- Sr5Ta4O15 (P-3m1): GW (G0W0@r2SCAN) computed band gap 5.24 eV; vs measured: band gap = 4.75 eV (hexagonal, powder)
- InY3N2 (P6_3/mmc, hexagonal): r2SCAN meta-GGA computed band gap 0.00 eV
- Pd3RaP2 (C2/m, monoclinic): HSE06 with spin-orbit coupling computed band gap 0.00 eV
- YTlS2 (R-3m, rhombohedral): evGW0 computed band gap 2.65 eV
- Pt3NaO6 (Cmmm, orthorhombic): HSE06 hybrid DFT computed band gap 0.00 eV
- CoCsF6 (R-3m, rhombohedral): HSE06 hybrid DFT computed band gap 3.13 eV
- cubic RuO4: HSE06 hybrid DFT computed band gap 3.56 eV
- MgCN2 (I-42d, tetragonal): r2SCAN meta-GGA computed band gap 4.61 eV